Simulation summary

GGA-PBEsol gives a substitutional scandium impurity at the yttrium site (Sc_Y) in Y2Pd9Te (yttrium palladium telluride) (No. 123) (on 1 of 4 sublattice sites) an electronic DOS in a window of about ±0.4 eV centered on the Fermi energy of 0.542 states/eV per atom.

r²SCAN gives the (111) surface of palladium (Pd) (No. 225) (17.9 Å thick film) a surface energy γ of 1.5 J m-2. In the lab, Pd (fcc, Fm-3m) shows a mean surface energy of 2.1 J/m².